First-principles data

Crystal & System & Theory & Remark & BE relative to a free SH radical (positive = bound), charge state 0 initial and final [eV] & Energy released on binding a free SH radical, EF at the VBM of Si [eV] & Eb relative to an isolated SH radical (positive if bound), EF at midgap of Si [eV] & Eb relative to an isolated SH radical (positive if bound), EF at the conduction-band minimum of Si [eV] \\
\hline
Si_2O≡Si• dangling bond with added SH, near the Al2O3/Si(001) interface & 0.6 Å inside the Si from interface 2, where its bottom (001) surface meets Al2O3 & HISS & one site in one model; the site was built around H, so may be tight; a lower structure may be missing; the passivant also bonds to other atoms; not checked against measurements & 3.49 & 3.09 & 3.49 & 2.87 \\